DFT results

## amorphous In-Ga oxide (In:Ga = 2:1), O atom (neighbours In at 2.05 Å (which has 5 O), In at 2.06 Å (5 O), In at 2.16 Å (6 O); 2.6 Å from the defect) at an O vacancy (charge +2; the missing O was bonded to 4 In; nearest metals In at 2.3 Å, In at 2.4 Å, In at 2.5 Å, In at 2.8 Å and In at 3.0 Å), 1 eV broadening, energy scale calibrated to ZnO's measured peak
r2SCAN with half a core hole results
remark: such values missed their lab check; a learned potential made the glass
onset energy of the oxygen K-edge NEXAFS spectrum at the 0.25 Mb level: 531.01 eV
intensity-weighted mean energy of the O K-edge absorption (528–548 eV): 538.46 eV
energy of the 1st of 5 peaks in the oxygen K-edge X-ray absorption spectrum: 532.4 eV
O K-edge XAS peak position (peak 2 of 5): 533.7 eV
energy position of peak 3 of 5 in the O K-edge absorption spectrum: 537.3 eV
location of the 4th of 5 maxima in the O K-edge absorption cross-section: 540.7 eV

## a-GaZnO (Ga:Zn = 2:1), O atom (neighbours Ga at 1.84 Å (which has 4 O), Ga at 1.87 Å (5 O), Zn at 2.08 Å (4 O), Zn at 2.17 Å (5 O); 2.47 Å from the defect) at an O vacancy (charge +2; the missing O was bonded to 3 Ga; nearest metals Ga at 2.4 Å, Ga at 2.5 Å, Ga at 2.6 Å, Ga at 2.8 Å and Zn at 3.0 Å), 1 eV broadening, energy scale calibrated to ZnO's measured peak
r2SCAN with half a core hole results
remark: such values missed their lab check; a learned potential made the glass; includes a lasting rearrangement of the glass
onset energy of the oxygen K-edge NEXAFS spectrum at the 0.25 Mb level: 533.18 eV
intensity-weighted mean energy of the O K-edge absorption (528–548 eV): 539.36 eV
energy of the 1st of 2 peaks in the oxygen K-edge X-ray absorption spectrum: 535.4 eV
O K-edge XAS peak position (peak 2 of 2): 537.4 eV

## amorphous Ga-Zn oxide (Ga:Zn = 1:1), O atom (neighbours Zn at 1.93 Å (which has 4 O), Ga at 1.95 Å (4 O), Zn at 2.07 Å (4 O), Zn at 2.16 Å (4 O)), defect-free, quenched sample 8, 1 eV broadening, energy scale calibrated to ZnO's measured peak
r2SCAN with a full core hole results
remark: such values missed their lab check; a learned potential made the glass
onset energy of the oxygen K-edge NEXAFS spectrum at the 0.25 Mb level: 532.36 eV
intensity-weighted mean energy of the O K-edge absorption (528–548 eV): 538.20 eV
position of the only O K-edge absorption peak: 534.8 eV

## amorphous In-Ga-Zn oxide (In:Ga:Zn = 3:2:1), O atom (neighbours Ga at 1.88 Å (which has 4 O), Zn at 1.97 Å (4 O), In at 2.05 Å (5 O); 2.72 Å from the defect) at an O vacancy (charge 0; the missing O was bonded to 1 In and 2 Ga; nearest metals Ga at 1.5 Å, In at 1.9 Å, Ga at 2.2 Å, Ga at 3.4 Å and Ga at 3.5 Å), 1 eV broadening, energy scale calibrated to ZnO's measured peak
r2SCAN with half a core hole results
remark: such values missed their lab check; a learned potential made the glass
onset energy of the oxygen K-edge NEXAFS spectrum at the 0.25 Mb level: 531.57 eV
intensity-weighted mean energy of the O K-edge absorption (528–548 eV): 538.74 eV
energy of the 1st of 3 peaks in the oxygen K-edge X-ray absorption spectrum: 534.6 eV
O K-edge XAS peak position (peak 2 of 3): 536.7 eV
energy position of peak 3 of 3 in the O K-edge absorption spectrum: 545.8 eV

## amorphous In-Zn oxide (In:Zn = 1:5), random O atom, defect-free
r2SCAN with a full core hole results
remark: such values missed their lab check; a learned potential made the glass
site-averaged O K-edge XANES onset energy (48 sites, 0.25 Mb cross-section criterion, 1 eV broadening, energy scale aligned with the measured ZnO peak): 531.84 eV
onset energy E_onset of the O K absorption edge at 0.25 Mb (smallest of 48 site values, 1 eV broadening, calibrated against the measured ZnO peak): 531.17 eV
maximum O K-edge absorption onset over 48 sites (cross-section threshold 0.25 Mb, 1 eV broadening, calibrated to the measured ZnO peak): 532.51 eV
standard deviation (1σ) of the O K-edge absorption onset over 48 sites: 0.32 eV
mean O K-edge absorption threshold energy over the 6 sites coordinated to 2 In and 2 Zn (defined at 0.25 Mb, 1 eV broadening, energy axis calibrated on the measured ZnO peak): 531.68 eV
mean O K-edge absorption threshold energy over the 4 sites coordinated to 1 In and 2 Zn (defined at 0.25 Mb, 1 eV broadening, energy axis calibrated on the measured ZnO peak): 531.36 eV

## amorphous In-Ga-Zn-O (In:Ga:Zn = 2:1:2), O atom (of a hydroxyl; neighbours Zn at 1.94 Å (which has 4 O), In at 2.06 Å (5 O); H at 0.987 Å; 0.99 Å from the defect) at interstitial H (charge +1; as a hydroxyl; nearest metals Zn at 2.5 Å, In at 2.7 Å, Zn at 2.7 Å, In at 2.8 Å and In at 3.5 Å), 1 eV broadening, energy scale calibrated to ZnO's measured peak
LAK with a full core hole on r2SCAN geometries results
remark: such values missed their lab check; a learned potential made the glass; includes a lasting rearrangement of the glass
onset energy of the oxygen K-edge NEXAFS spectrum at the 0.25 Mb level: 533.32 eV
intensity-weighted mean energy of the O K-edge absorption (528–548 eV): 539.36 eV
position of the only O K-edge absorption peak: 539.0 eV

## a-InGaZnO4 obtained at a quenching rate of 3 K ps⁻¹, O atom (neighbours Ga at 1.91 Å (which has 5 O), In at 2.09 Å (6 O), Zn at 2.09 Å (5 O), In at 2.29 Å (6 O)), defect-free, quenched sample 5, 1 eV broadening, energy scale calibrated to ZnO's measured peak
LAK with a full core hole on r2SCAN geometries results
remark: such values missed their lab check; a learned potential made the glass
onset energy of the oxygen K-edge NEXAFS spectrum at the 0.25 Mb level: 532.23 eV
intensity-weighted mean energy of the O K-edge absorption (528–548 eV): 538.48 eV
energy of the 1st of 3 peaks in the oxygen K-edge X-ray absorption spectrum: 534.5 eV
O K-edge XAS peak position (peak 2 of 3): 537.5 eV
energy position of peak 3 of 3 in the O K-edge absorption spectrum: 539.9 eV

## a-GaZnO (Ga:Zn = 5:1), O atom (neighbours Ga at 1.85 Å (which has 5 O), Ga at 1.87 Å (4 O), Ga at 2.06 Å (5 O)), defect-free, quenched sample 4, 1 eV broadening, energy scale calibrated to ZnO's measured peak
r2SCAN with half a core hole results
remark: such values missed their lab check; a learned potential made the glass
onset energy of the oxygen K-edge NEXAFS spectrum at the 0.25 Mb level: 532.51 eV
intensity-weighted mean energy of the O K-edge absorption (528–548 eV): 539.34 eV
energy of the 1st of 4 peaks in the oxygen K-edge X-ray absorption spectrum: 534.4 eV
O K-edge XAS peak position (peak 2 of 4): 538.4 eV
energy position of peak 3 of 4 in the O K-edge absorption spectrum: 541.1 eV
location of the 4th of 4 maxima in the O K-edge absorption cross-section: 543.9 eV

## amorphous In-Ga-Zn-O (In:Ga:Zn = 3:1:2), O atom (neighbours Ga at 1.89 Å (which has 5 O), In at 2.14 Å (6 O), In at 2.21 Å (6 O), In at 2.37 Å (5 O)), defect-free, quenched sample 7, 1 eV broadening, energy scale calibrated to ZnO's measured peak
r2SCAN with half a core hole results
remark: such values missed their lab check; a learned potential made the glass
onset energy of the oxygen K-edge NEXAFS spectrum at the 0.25 Mb level: 531.72 eV
intensity-weighted mean energy of the O K-edge absorption (528–548 eV): 538.81 eV
energy of the 1st of 2 peaks in the oxygen K-edge X-ray absorption spectrum: 533.9 eV
O K-edge XAS peak position (peak 2 of 2): 538.8 eV

## amorphous In-Ga-Zn-O (In:Ga:Zn = 1:1:2), O atom (neighbours Ga at 1.81 Å (which has 4 O), Zn at 1.96 Å (4 O), In at 2.02 Å (5 O)), defect-free, quenched sample 8, 1 eV broadening, energy scale calibrated to ZnO's measured peak
LAK with a full core hole on r2SCAN geometries results
remark: such values missed their lab check; a learned potential made the glass
onset energy of the oxygen K-edge NEXAFS spectrum at the 0.25 Mb level: 531.84 eV
intensity-weighted mean energy of the O K-edge absorption (528–548 eV): 538.51 eV
position of the only O K-edge absorption peak: 535.9 eV

## amorphous In-Ga oxide (In:Ga = 3:1), O atom (of a hydroxyl; neighbours In at 2.24 Å (which has 6 O), In at 2.28 Å (5 O), In at 2.33 Å (6 O); H at 1.004 Å; 1.0 Å from the defect) at interstitial H (charge +1; as a hydroxyl; nearest metals In at 2.6 Å, In at 2.6 Å, In at 2.6 Å, In at 2.8 Å and In at 3.2 Å), 1 eV broadening, energy scale calibrated to ZnO's measured peak
r2SCAN with a full core hole results
remark: such values missed their lab check; a learned potential made the glass; includes a lasting rearrangement of the glass
onset energy of the oxygen K-edge NEXAFS spectrum at the 0.25 Mb level: 532.89 eV
intensity-weighted mean energy of the O K-edge absorption (528–548 eV): 539.33 eV
energy of the 1st of 2 peaks in the oxygen K-edge X-ray absorption spectrum: 534.1 eV
O K-edge XAS peak position (peak 2 of 2): 539.5 eV

## amorphous In-Ga-Zn-O (In:Ga:Zn = 2:1:1), O atom (neighbours Ga at 1.85 Å (which has 4 O), Zn at 1.99 Å (4 O), In at 2.07 Å (4 O); 2.1 Å from the defect) at an O vacancy (charge +2; the missing O was bonded to 2 In and 1 Zn; nearest metals In at 2.5 Å, In at 2.5 Å, Zn at 2.6 Å, Ga at 2.7 Å and Ga at 3.4 Å), 1 eV broadening, energy scale calibrated to ZnO's measured peak
LAK with a full core hole on r2SCAN geometries results
remark: such values missed their lab check; a learned potential made the glass
onset energy of the oxygen K-edge NEXAFS spectrum at the 0.25 Mb level: 531.81 eV
intensity-weighted mean energy of the O K-edge absorption (528–548 eV): 538.63 eV
energy of the 1st of 3 peaks in the oxygen K-edge X-ray absorption spectrum: 533.4 eV
O K-edge XAS peak position (peak 2 of 3): 542.6 eV
energy position of peak 3 of 3 in the O K-edge absorption spectrum: 545.8 eV

## amorphous In-Ga-Zn-O (In:Ga:Zn = 2:1:3), O atom (neighbours Ga at 1.89 Å (which has 5 O), Zn at 1.96 Å (4 O), Zn at 2.02 Å (4 O)), defect-free, quenched sample 1, 1 eV broadening, energy scale calibrated to ZnO's measured peak
r2SCAN with half a core hole results
remark: such values missed their lab check; a learned potential made the glass
onset energy of the oxygen K-edge NEXAFS spectrum at the 0.25 Mb level: 531.95 eV
intensity-weighted mean energy of the O K-edge absorption (528–548 eV): 538.60 eV
energy of the 1st of 2 peaks in the oxygen K-edge X-ray absorption spectrum: 535.5 eV
O K-edge XAS peak position (peak 2 of 2): 543.9 eV

## amorphous In-Ga-Zn oxide (In:Ga:Zn = 2:3:1), O atom (neighbours Ga at 1.82 Å (which has 4 O), Ga at 1.88 Å (4 O), In at 2.23 Å (6 O); 1.76 Å from the defect) at an O vacancy (charge +2; the missing O was bonded to 1 In and 2 Ga; nearest metals Ga at 1.9 Å, Ga at 2.3 Å, In at 2.5 Å, In at 3.0 Å and Ga at 3.2 Å), 1 eV broadening, energy scale calibrated to ZnO's measured peak
r2SCAN with a full core hole results
remark: such values missed their lab check; a learned potential made the glass
onset energy of the oxygen K-edge NEXAFS spectrum at the 0.25 Mb level: 532.57 eV
intensity-weighted mean energy of the O K-edge absorption (528–548 eV): 538.40 eV
energy of the 1st of 3 peaks in the oxygen K-edge X-ray absorption spectrum: 535.0 eV
O K-edge XAS peak position (peak 2 of 3): 537.5 eV
energy position of peak 3 of 3 in the O K-edge absorption spectrum: 540.6 eV

## a-InZnO (In:Zn = 5:1), O atom (neighbours In at 2.09 Å (which has 5 O), In at 2.11 Å (5 O), In at 2.35 Å (6 O), In at 2.39 Å (6 O)), defect-free, quenched sample 2, 1 eV broadening, energy scale calibrated to ZnO's measured peak
LAK with a full core hole on r2SCAN geometries results
remark: such values missed their lab check; a learned potential made the glass
onset energy of the oxygen K-edge NEXAFS spectrum at the 0.25 Mb level: 531.72 eV
intensity-weighted mean energy of the O K-edge absorption (528–548 eV): 537.98 eV
energy of the 1st of 2 peaks in the oxygen K-edge X-ray absorption spectrum: 533.4 eV
O K-edge XAS peak position (peak 2 of 2): 536.3 eV

## amorphous In-Ga-Zn-O (In:Ga:Zn = 5:1:3), O atom (neighbours Zn at 1.93 Å (which has 4 O), Zn at 1.97 Å (4 O), Zn at 1.98 Å (4 O), In at 2.40 Å (5 O); 3.06 Å from the defect) at an O vacancy (charge 0; the missing O was bonded to 3 In and 1 Zn; nearest metals Zn at 1.7 Å, In at 2.0 Å, In at 2.2 Å, In at 2.8 Å and Zn at 3.0 Å), 1 eV broadening, energy scale calibrated to ZnO's measured peak
r2SCAN with a full core hole results
remark: such values missed their lab check; a learned potential made the glass; it may ionize in a larger cell
onset energy of the oxygen K-edge NEXAFS spectrum at the 0.25 Mb level: 531.55 eV
intensity-weighted mean energy of the O K-edge absorption (528–548 eV): 538.47 eV
energy of the 1st of 4 peaks in the oxygen K-edge X-ray absorption spectrum: 533.0 eV
O K-edge XAS peak position (peak 2 of 4): 536.8 eV
energy position of peak 3 of 4 in the O K-edge absorption spectrum: 539.3 eV
location of the 4th of 4 maxima in the O K-edge absorption cross-section: 545.8 eV